Simulation summary

According to PET-OMat-S (machine-learned potential), Pd2Au3Cd2Si3 (space group P2/m) has a mean atomic volume of 18.0 Å³/atom.